Calculated properties

When BaSiP2O8 (space group C2/m) (at 6 GPa) is calculated with r²SCAN, the static permittivity is 7.
When monoclinic Cu2 S2 Si1 Te2 Zn1 (space group C2) (-0.75% isotropic strain within the (001) plane) is calculated with vdW-DF-cx, the energy relative to the unstrained cell is 0.782 meV/atom and the mean in-plane stress, positive in tension is -0.747 GPa.
When trigonal Al3 C4 Si2 Zr3 (space group P-3m1) is calculated with GGA-PBEsol, the lowest optical phonon at the zone centre (negative if imaginary) is 21.44 cm⁻¹.
When triclinic Br1 I1 Nb1 O1 (space group P1) is calculated with r2SCAN+D3(BJ)-ATM, the energy of formation is -1.8 eV/atom.
We ran r²SCAN on monoclinic As1 Ga2 S3 Sc1 (space group Cm) (remark: doubtful) and found that its hole mass (harmonic mean over directions) is 0.480 m_e.
When yuanjiangite (AuSn) (+1% strain applied along the [1-100] axis) is calculated with HISS, the lowest optical phonon at the zone centre (negative if imaginary) is 51.84 cm⁻¹.
We ran optB88-vdW on tetragonal Ag1 Cu3 (space group I4/mmm) (lattice parameters set to Cu3In values) and found that its density of states within about 0.2 eV of the Fermi level is 0.306 states/eV per atom and its mean Fermi velocity is 10.93 10⁵ m/s.
When orthorhombic Co1 Ru1 Y2 Zn1 (space group Imm2) is calculated with HSEsol, the density of states within about 0.2 eV of the Fermi level is 0.444 states/eV per atom.